DFT results

| formula | symmetry | system | expt. | functional | calculated band gap [eV] |
|---|---|---|---|---|---|
| HfZrO4 | Pmmn | +1.6% biaxial strain in the (001) plane | - | GGA-PBE | 3.89 |
| cinnabar-type HgSe | - | ε_biax = +2.25% in the (0001) plane | unstrained HgSe (F-43m): band gap = 0.0 eV (zero-gap material) | LDA | 0.64 |
| tetragonal ScBiO2Te | I4mm, #107 | - | - | TASK | 1.34 |
| HfZr2N3 | Immm | -1% biaxial strain in the (100) plane | - | GGA-PBEsol | 0.00 |